{"compound": "Al5Cu2Ni2Pt", "space_group": "P4mm", "method": "hybrid DFT (HSE06)", "computed bandgap energy [eV]": 0.0}
{"compound": "AlNbO4", "space_group": "P21212", "method": "optPBE-vdW", "remark": "without LO-TO splitting", "highest-frequency Γ mode without LO–TO splitting [cm⁻¹]": 803}
{"compound": "Ca3W2N6", "space_group": "I4/mmm", "method": "DFT (r2SCAN)", "volume per atom [Å³/atom]": 14}
{"compound": "Hf5Pb", "space_group": "Cmmm", "method": "DFT (r2SCAN)", "DOS within ~0.2 eV of EF [states/eV per atom]": 0.763}
{"compound": "Co2NiPt", "space_group": "P4/mmm", "system": "-1.6% isotropic strain within the (001) plane", "method": "PET-OMat-S (machine-learned potential)", "E_strained − E_unstrained [meV atom⁻¹]": 6.173, "half-trace of the in-plane stress tensor (compression negative) [GPa]": -5.282}
{"compound": "In3AlP3As", "space_group": "Cm", "system": "-1.2% biaxial strain in the (010) plane", "method": "r²SCAN+D3(BJ)", "conduction-band effective mass [mₑ]": 0.11}
{"compound": "Gd2NiAl4Si2", "space_group": "I4/mmm", "method": "DFT (PBEsol)", "D_calc [g/cm³]": 5.566, "⟨dNN⟩ [Å]": 2.601, "a-axis lattice constant [Å]": 4.090, "unit cell dimension c [Å]": 19.16, "⟨dNN⟩ (Gd site, 9-fold coordination) [Å]": 2.988}
{"compound": "ordered Hf0.5Zr0.5O2", "space_group": "P-4m2", "system": "+2.4% biaxial strain in (001), no Poisson relaxation", "method": "rev-vdW-DF2", "conduction-band effective mass [mₑ]": 0.85}